Formula	Symmetry	System	Functional	Remark	Result
bixbyite In2O3	Ia-3	N on O's site next to Ti on In's site, charge +3, spin 1/2, on the In site with 6 O at a mean 2.19 Å, about C1 symmetry	DD-PBE0 on HSE06 geometries	-	spin population summed over all In atoms 0.03 electrons; spin population summed over all N atoms 0.65 electrons; spin population summed over all O atoms 0.35 electrons; spin population summed over all Ti atoms -0.02 electrons
α-cristobalite SiO2(101) with 4.9 single silanols per nm²	-	O atom (in C2H3Cl2HfO2; bonded to C and Hf; one of 2 alike) of the adsorbed product of the step O-HfCl3* + AcOH → O-HfCl2(OAc)* + HCl (earlier: HfCl4 binds at O-H and loses Cl as HCl), coverage 0.61 per nm²	HSE06 ΔSCF on r²SCAN+rVV10 geometries	its lab check passed, but had no case like this; the product may have lower forms	O 1s BE (vs. E_vac of the adsorbate-free surface, one-point calibration to experiment) 538.23 eV; XPS chemical shift of O 1s from the substrate component 0.27 eV
PtSi	Pnma	free-standing 1.68 nm thick (100) film, 24 atomic layers, both faces Si-terminated and cut 0.96 Å above the next Pt layer, 300 K, current along [010]	PBEsol + non-self-consistent spin-orbit coupling on rescaled r²SCAN geometries	not checked against measurements	ballistic conductance divided by width (G_b/W) 7.39 G₀/nm; area-normalized ballistic conductance 0.341 ×10¹⁵ S/m²; (G_bal/A)/(G_bal/A)_bulk 0.840; σ/σ_bulk in the constant relaxation time approximation with τ = τ_bulk 0.722
amorphous indium-gallium oxide (1:2 In:Ga)	-	O atom (bonded to 1 In and 2 Ga; to 2 In and 2 Ga without the defect; 1.75 Å from the defect) at interstitial H (charge -1; as a hydroxyl; nearest metals Ga at 2.3 Å, Ga at 2.5 Å, Ga at 2.5 Å, Ga at 2.6 Å and In at 3.0 Å)	HSE06 on r²SCAN geometries	such values missed their lab check; a learned potential made the glass; metals trap two of the electrons, and in HSE06 such forms are almost never as stable as charge +1; includes a lasting rearrangement of the glass	C_Q(¹⁷O) 4.21 MHz
a-InGaZnO (In:Ga:Zn = 2:1:2)	-	O atom (neighbours Ga at 1.84 Å (which has 4 O), Ga at 1.85 Å (4 O), Zn at 1.98 Å (4 O)), defect-free, melt-quenched sample 7, broadened by 1 eV, energy scale aligned to the experimental peak of ZnO	r²SCAN with a full core hole	such values missed their lab check; a learned potential made the glass	onset energy of the oxygen K-edge NEXAFS spectrum at the 0.25 Mb level 532.71 eV; E_centroid (O K-edge XAS, 528–548 eV) 538.63 eV; E_peak of the O K-edge absorption (single peak) 535.5 eV
reaction Ta(NH2)Cp(CO)2* → TaCp(CO)2* + NH2* on N-terminated ε-TaN(10-11)	-	-	harmonic transition-state theory on r²SCAN+rVV10//rev-vdW-DF2	the same calculation in rev-vdW-DF2 missed its lab check on barriers; further bonds break past the saddle	base-10 logarithm of the forward reaction rate constant in s⁻¹ at 200 °C 7.8; base-10 logarithm of the forward reaction rate constant in s⁻¹ at 300 °C 8.7; base-10 logarithm of the forward reaction rate constant in s⁻¹ at 400 °C 9.4
Mo(110), with half a layer of O in threefold hollows (2×1)	-	band of the symmetric Mo-O stretch of OH bonded to three Mo (one mode per cell) at the reacting site after the step H2O → OH* + H* (H2O dissociates at a bond to H), 1.1 nm² cell	rev-vdW-DF2	such values missed their lab check in r2SCAN+rVV10; the product may have lower forms	wave number (harmonic) 487 1/cm
S substituting for Ni at the coincidence interface of Si-terminated NiSi2(111) with Si-terminated 3C-SiC(111)	-	1.13 nm² of interface per solute atom, surface cell ratio 9:13, relative rotation 13.9°, residual SiC strain 2.9% / 2.9%	r²SCAN	not checked against measurements; an idealized interface, with no sites tried inside the SiC; the conductor would break within itself first	E_seg^FS, substitutional solute from bulk NiSi2 to the NiSi2 fracture surface (negative = bound) -3.66 eV
cleavage of the Si-N bond in Si(NH2)(OH)2-NHSiH3 (Si3N4 cluster model) by aqueous HF in the presence of H3PO4	-	1 M pre-complexed etchant, +3 explicit H2O, associative route	r²SCAN-D4/SMD//B3LYP-D4	this method missed its lab check; the change with temperature is unreliable; probably overstates the barrier, as another protonated group would leave first; ωB97M-V's Si-N barriers are far below those from measured etch rates	log10 of the per-bond transition state theory rate in s⁻¹ at 80 °C with 1 M preformed etchant complex 5.0; log10 of the per-bond transition state theory rate in s⁻¹ at 160 °C with 1 M preformed etchant complex 6.7
C2H4 adsorbed on Rh(100)	-	-	r²SCAN+rVV10//rev-vdW-DF2	the same calculation in rev-vdW-DF2 missed its lab check	adsorption energy (negative values indicate binding) -1.67 eV; formation energy relative to CH4(g) and H2(g) 0.95 eV
copper (Cu)	Fm-3m	diffusion of interstitial Br, pathway passes through substitutional Br on the Cu site, with the Cu atom kicked out	r²SCAN + harmonic transition-state theory	not checked against measurements; the small cell strains the interstitial, raising its energy; the small cell strains the saddle, raising its energy; one saddle of the network is mostly a move of host atoms, with an assumed prefactor; one hop wasn't confirmed by a DFT saddle, so a barrier may be higher; most of the impurity would be trapped at vacancies, so a measured diffusivity would be lower	log10 of the diffusion coefficient in m²/s at 100 °C -11.7; log10 of the diffusion coefficient in m²/s at 400 °C -9.9; log10 of the diffusion coefficient in m²/s at 800 °C -9.1; activation energy for diffusion from the Arrhenius slope at 400 °C 0.29 eV; log10 of the diffusion pre-exponential factor D_0 (m²/s) at 400 °C -7.7
β-Si3N4(0001) surface with 6.0 NH2 groups and 6.0 NH groups per nm²	-	etch step (*N)2(*NH)SiF + HF(g) → (*N)2SiF2···*NH2 (HF adding across the Si-N back bond (to *NH); biaxially strained by +2%), in-plane cell area of 1.56 nm²	rev-vdW-DF2//r²SCAN+rVV10	not checked against measurements	adsorption energy ΔE_ads of the unreacted species (more negative = more strongly bound) -0.76 eV
short-circuited TiN(111)/Al0.86B0.14N(0001)/TiN(111) capacitor with a wurtzite film and Ti-terminated electrodes	-	8 cation layers thick, ordered alloy with zigzag minority-cation chains, rock-salt TiN strained to match the film, single domain	TASK on r²SCAN+rVV10 geometries	the same calculation in r2SCAN+rVV10 missed its lab check; an interface reacted; includes any change in the interface's bonding	electron barrier change ΔΦ_n upon polarization switching (away from the electrode minus toward it) -0.60 eV
monoclinic zirconium oxide	-	Se at the O position, +1 charge state, spin-1/2, at the O site with 3 Zr neighbors at an average distance of 2.09 Å, near-C1 symmetry	DD-PBE0 on HSE06 geometries	this charge is never the stable one	spin population summed over all O atoms 0.42 electrons; spin population summed over all Se atoms 0.53 electrons; spin population summed over all Zr atoms 0.05 electrons
aluminium nitride (AlN)	-	Mg at the Al position neighboring Sc at the Al position, charge -1, atom: Sc with 4 N at 2.00 to 2.09 Å, part of the defect	HSE06 ΔSCF on r²SCAN geometries	such values missed their lab check, which had only other elements	Sc 2p XPS chemical shift vs. Sc on the Al site (q = 0) -0.67 eV
a-InGaZnO (In:Ga:Zn = 1:3:2)	-	O atom (neighbours Ga at 1.85 Å (which has 4 O), Zn at 1.90 Å (4 O), Zn at 1.91 Å (4 O)), pristine structure from quench run 6	r²SCAN ΔSCF	not checked against measurements; a learned potential made the glass	ΔE_B(O 1s) with respect to the pristine-film O average 0.26 eV
the transition state in the aqueous cleavage of the W-O bond of WO2(OH)-OWO2OH (a cluster model of WO3) by water	-	no further explicit waters, etchant at 1 mol/L, hydrolysis; at this point: W-O breaks	B3LYP-D4/C-PCM	-	W-O bond distance (bond to the leaving group) 2.792 Å; magnitude of the imaginary frequency ν‡ 50 1/cm
amorphous In-Ga-Zn oxide (In:Ga:Zn = 10:1:1)	-	O atom (bonded to 3 In and 1 Zn; 3.50 Å from the defect) at interstitial H (charge -1; as a hydroxyl; nearest metals In at 2.6 Å, In at 2.6 Å, In at 2.8 Å, In at 2.9 Å and Zn at 2.9 Å)	HSE06 on r²SCAN geometries	such values missed their lab check; a learned potential made the glass; metals trap two of the electrons, and in HSE06 such forms are almost never as stable as charge +1; includes a lasting rearrangement of the glass	C_Q(¹⁷O) 4.28 MHz
zircon-type hafnium orthosilicate	-	Ti at the Hf position neighboring a Hf vacancy, charge -1, spin 1/2, about C1 symmetry, nucleus: Ti with 7 O at 1.81 to 2.15 Å, part of the defect, 4.0 Å from the atom with the most spin	DD-PBE0 on HSE06 geometries	this charge is never the stable one	net unpaired spin inside the atomic Voronoi polyhedron 0.000 electrons
chlorinated α-Al2O3(0001) with 5.1 terminal Cl/nm² and 5.1 bridging OH/nm²	-	reaction O-H* + ZnEt2 → O-ZnEt* + C2H6 (first ligand exchange), surface supercell of 1.37 nm²	transition-state theory on ωB97M-V//r²SCAN+rVV10	r2SCAN+rVV10 missed its lab check on barriers; a lower path may exist	log10 k_ads→TS (k in s⁻¹) at 100 °C 3.5; log10 k_ads→TS (k in s⁻¹) at 200 °C 5.5; log10 k_ads→TS (k in s⁻¹) at 300 °C 6.8; log10 k_ads→TS (k in s⁻¹) at 400 °C 7.7
first activated complex in the rupture of the Ge-Si bond of the SiGe model cluster GeH2(SiH3)-SiH3 by the F⁻ anion in aqueous medium	-	2 further explicit waters, etchant at 1 mol/L, direct path with no adduct; at this point: Ge-F forms, Ge-O forms and Ge-Si breaks	B3LYP-D4/C-PCM	-	Ge-Si bond distance (bond to the leaving group) 4.007 Å; magnitude of the imaginary frequency ν‡ 73 1/cm
the gas-phase oxidative addition NiCl2 + SiH2Cl2 → Ni(SiH2Cl)Cl3	-	-	ωB97X-D3(BJ)	a species has a lower, rearranged form; an atom bridges the metal and another atom in the product; a species is a high-lying quintet, not what would really form	Si···Cl distance for the cleaved bond in the product 3.45 Å; Mayer bond order of the broken Si-Cl bond in the product 0.03; d(Ni–Si) of the new bond in the product 2.79 Å; Mayer bond order of the new Ni-Si bond in the product 0.27; d(Ni–Cl) of the new bond in the product 2.11 Å; Mayer bond order of the new Ni-Cl bond in the product 1.04
TiSi2(111) surface reaction SiHCl3* → SiHCl2* + Cl* (C54 structure, Si-terminated slab, 5.9 at./nm² of preadsorbed I)	-	A = 1.36 nm²	optB88-vdW//rev-vdW-DF2	the same calculation in rev-vdW-DF2 missed its lab check on clean surfaces' barriers; the layer has a lower arrangement that the search missed; the surface itself rearranges; only an estimate, as no saddle converged; it binds differently on the clean surface	change in apparent activation energy relative to the clean surface, both measured from the gas phase 1.14 eV
NH/TiN(111) (1 ML, bulk-continuation N sites)	-	Si atom (in SiH3; bonded to 3 H, and to N of the surface) of the adsorbed product of the step N-H* + SiH3(NiPr2) → N-SiH3* + HNiPr2, adsorbate coverage of 1.08 per nm²	RPBE ΔSCF on r²SCAN+rVV10 geometries	not checked against measurements; an idealized termination; the product may have lower forms; the hole is probably overscreened in this small cell	vacuum-referenced Si 2p3/2 BE shift (adsorbate-free substrate's work function added) from the gas-phase SiH3(NiPr2) value for Si with bonds to 3 H and N -2.99 eV